{"compound": "ScSn intermetallic", "space_group": "I4₁/amd, #141", "method": "r2SCAN", "interband ε2 at 3 eV": 20, "interband ε2 at 5 eV": 9.3}
{"compound": "Cs₂Mo₃O₉(SeO₃)", "space_group": "P6₃, #173", "method": "r2SCAN", "ΔE(VB1–VB2) [eV]": 0.00}